HfO2 in Pca21, F on O's site next to Zr on Hf's site; DFT-HSE06; net magnetic moment of the defect with charge +1 0 μB; net magnetic moment of the defect with charge 0 1 μB
alpha-Al2O3 in R-3c, La on Al's site next to Y on Al's site; DFT-HSE06; net magnetic moment of the defect with charge +2 2 μB; net magnetic moment of the defect with charge +1 1 μB; net magnetic moment of the defect with charge 0 0 μB; net magnetic moment of the defect with charge -1 1 μB
gallium nitride, In_Ga-F_i; DFT-HSE06 (remark: In_Ga–F_i can rearrange into a lower defect); net magnetic moment of the defect with charge -1 0 μB
ordered Hf0.5Zr0.5O2 in Pc, monoclinic, F_O-Ti_Hf, chemically ordered alloy; DFT-HSE06; net magnetic moment of the defect with charge +2 1 μB; net magnetic moment of the defect with charge +1 0 μB; net magnetic moment of the defect with charge 0 1 μB; net magnetic moment of the defect with charge -1 2 μB